According to r2SCAN with hybrid band edges, the amorphous Al0.8Ca0.2O0.85N0.37/4H-SiC interface (remark: a learned potential made the glass; this method failed a lab check: barrier for electrons) has a conduction-band offset ΔEc (Al0.8Ca0.2O0.85N0.37 relative to 4H-SiC) of 0.616 eV.
At the r2SCAN+rVV10 with HSE06 band edges level, SrGa4O7 (110) (C2/c) contacted by NiSb (10-11) (P63/mmc) (remark: this method failed a lab check: a barrier's change between two metals on one substrate) shows an electron Schottky barrier of 0.91 eV and a hole Schottky barrier of 3.47 eV.
According to r2SCAN with HSE06 band edges, the TaNi2Ga–6H-SiC (0001) interface (remark: this method failed its lab check) has an electron Schottky barrier of 0.62 eV and a hole Schottky barrier of 2.29 eV.
At the r2SCAN with HSE06 band edges level, the Ti5Sn3–6H-SiC (000-1) interface (remark: this method failed its lab check) shows an electron Schottky barrier of 1.09 eV and a hole Schottky barrier of 1.82 eV.
At the r2SCAN+rVV10 with HSE06 band edges level, the CuAu (101)/Li3PO4 (110) interface shows an electron Schottky barrier of 4.91 eV.
According to r2SCAN with HSE06 band edges, TiSe on Si(001) (remark: this method failed its lab check) has an electron Schottky barrier of 0.58 eV and a hole Schottky barrier of 0.54 eV.
According to r2SCAN with HSE06 band edges, the Fe2B–6H-SiC (0001) interface (remark: this method failed its lab check) has an electron Schottky barrier of 0.86 eV and a hole Schottky barrier of 2.05 eV.
At the r2SCAN with hybrid band edges level, amorphous Si0.5Ti0.5O1.22N0.52 on 4H-SiC (remark: a learned potential made the glass; this method failed a lab check: barrier for electrons) shows a conduction-band offset ΔEc (Si0.5Ti0.5O1.22N0.52 relative to 4H-SiC) of 0.162 eV.
At the r2SCAN+rVV10 with HSE06 band edges level, Fd-3m SrPd2(100) on Pm-3m SrTiO3(100) (remark: this method failed a lab check: a barrier's change between two metals on one substrate) shows an electron Schottky barrier of 0.11 eV and a hole Schottky barrier of 3.23 eV.
According to r2SCAN with HSE06 band edges, the YH2–ZnO (10-10) interface (remark: this method failed its lab check) has an electron Schottky barrier of -0.11 eV and a hole Schottky barrier of 2.61 eV.
At the r2SCAN with HSE06 band edges level, the TiSi2–ZnSe (110) interface (remark: this method failed a lab check: a barrier's change between two contacts on one III–V crystal; this method failed a lab check: a barrier's change between two nitrides or other such compounds on Si or Ge) shows an electron Schottky barrier of 0.90 eV and a hole Schottky barrier of 1.39 eV.
At the r2SCAN with HSE06 band edges level, the GdSi–GaN (10-10) interface (remark: this method failed its lab check; 4f levels left out) shows an electron Schottky barrier of 0.81 eV and a hole Schottky barrier of 2.34 eV.
At the r2SCAN with HSE06 band edges level, the Y–4H-SiC (0001) interface (remark: this method failed its lab check) shows an electron Schottky barrier of 0.88 eV and a hole Schottky barrier of 2.25 eV.
According to r2SCAN+rVV10 with HSE06 band edges, P42/mnm RuO2(110) on Pnnm RuAs2(101) (remark: this method failed a lab check: a barrier's change between two metals on one substrate) has an electron Schottky barrier of 0.66 eV and a hole Schottky barrier of 0.34 eV.
According to r2SCAN with hybrid band edges, the amorphous SrO/SiGe interface (remark: a learned potential made the glass; this method failed its lab check) has a conduction-band offset ΔEc (SrO relative to SiGe) of 1.232 eV and a valence-band offset ΔEv (barrier for holes) of 2.012 eV.
According to HSE06, O as an interstitial at the interface of NiSi(101) on Si(111) (1.95×10¹⁴ per cm²) (remark: another sort of site lies lower; an idealized interface; the same calculation in r2SCAN failed its lab check) has a Schottky barrier height for electrons, φBn of 0.52 eV and a p-type Schottky barrier height of 0.64 eV.
At the r2SCAN with HSE06 band edges level, the RhO2–AlN (0001) interface (remark: this method failed its lab check) shows an electron Schottky barrier of 3.94 eV and a hole Schottky barrier of 1.67 eV.
According to r2SCAN with HSE06 band edges, ScCu2Ga on InAlAs2(001) (remark: this method failed its lab check) has an electron Schottky barrier of 0.15 eV and a hole Schottky barrier of 1.21 eV.
At the r2SCAN with HSE06 band edges level, the Hf5Si3–Si (001) interface, with interfacial Bi (remark: this method failed its lab check) shows an electron Schottky barrier of 0.30 eV and a hole Schottky barrier of 0.82 eV.
According to r2SCAN with hybrid band edges, the amorphous Ba0.7Zr0.3O1.3/Si interface (remark: a learned potential made the glass; this method failed its lab check) has a conduction-band offset ΔEc (Ba0.7Zr0.3O1.3 relative to Si) of 1.215 eV and a valence-band offset ΔEv (barrier for holes) of 2.553 eV.
According to r2SCAN, As replacing Si at the interface between C49-TiSi2(131) and Si(111) (2D concentration of 1.3×10¹⁴ atoms per cm²) (remark: an idealized interface; this method failed its lab check) has a Schottky barrier height for electrons, φBn of 0.51 eV and a p-type Schottky barrier height of 0.27 eV.
According to r2SCAN with HSE06 band edges, the WNi4–GaP (001) interface (remark: this method failed its lab check) has an electron Schottky barrier of 1.36 eV and a hole Schottky barrier of 0.87 eV.
At the r2SCAN+rVV10 with HSE06 band edges level, AlInAs2 (100) (P-4m2) [zincblende (110)] contacted by Ni (110) (Fm-3m) (remark: this method failed a lab check: a barrier's change between two metals on one substrate) shows an electron Schottky barrier of 0.59 eV and a hole Schottky barrier of 0.81 eV.
At the r2SCAN+rVV10 with HSE06 band edges level, PrBr3 (10-10) (P63/m) contacted by VRh3 (111) (Pm-3m) (remark: this method failed a lab check: a barrier's change between two metals on one substrate; 4f levels left out) shows an electron Schottky barrier of 1.28 eV and a hole Schottky barrier of 3.03 eV.
At the r2SCAN+rVV10 with HSE06 band edges level, Im-3m Nb(111) on R-3c Al2O3(0001) (remark: this method failed a lab check: a barrier's change between two metals on one substrate) shows an electron Schottky barrier of 3.77 eV and a hole Schottky barrier of 4.43 eV.
At the r2SCAN with HSE06 band edges level, the NiBi2–O-terminated diamond (001) interface (remark: this method failed its lab check) shows an electron Schottky barrier of 3.07 eV and a hole Schottky barrier of 2.23 eV.
At the r2SCAN+rVV10 with HSE06 band edges level, CsCl (110) (Pm-3m) contacted by HfN (100) (Fm-3m) (remark: this method failed a lab check: a barrier's change between two metals on one substrate) shows an electron Schottky barrier of 0.88 eV and a hole Schottky barrier of 5.71 eV.
At the r2SCAN with HSE06 band edges level, the RhGa–4H-SiC (000-1) interface (remark: this method failed its lab check) shows an electron Schottky barrier of 1.71 eV and a hole Schottky barrier of 1.43 eV.
According to r2SCAN with hybrid band edges, the amorphous Hf0.8Ti0.2O1.22N0.52/4H-SiC interface (remark: a learned potential made the glass; this method failed a lab check: barrier for electrons) has a conduction-band offset ΔEc (Hf0.8Ti0.2O1.22N0.52 relative to 4H-SiC) of -0.13 eV.
At the r2SCAN level, Ge in place of Si at the interface of Er3Si5(11-21) on Si(001) (1.69×10¹⁴ per cm²) (remark: an idealized interface; this method failed its lab check) shows a Schottky barrier height for electrons, φBn of 0.58 eV and a p-type Schottky barrier height of 0.20 eV.
At the r2SCAN with HSE06 band edges level, the TiRh3–diamond (001) interface (remark: this method failed its lab check) shows an electron Schottky barrier of 4.35 eV and a hole Schottky barrier of 0.95 eV.
At the r2SCAN with hybrid band edges level, the amorphous Si0.7Ga0.3O1.13N0.48/4H-SiC interface (remark: a learned potential made the glass; this method failed a lab check: barrier for electrons) shows a conduction-band offset ΔEc (Si0.7Ga0.3O1.13N0.48 relative to 4H-SiC) of 1.204 eV.